DFT results

TASK run on W on Hf's site near the interface of amorphous HfO2 on monolayer WS2, 2.8 Å into the amorphous HfO2 from interface 1, at a site bonded to 6 O (remark: one site in one model; shallow levels aren't counted) finished: stable charge state across the band gap of monolayer WS₂ = 2 e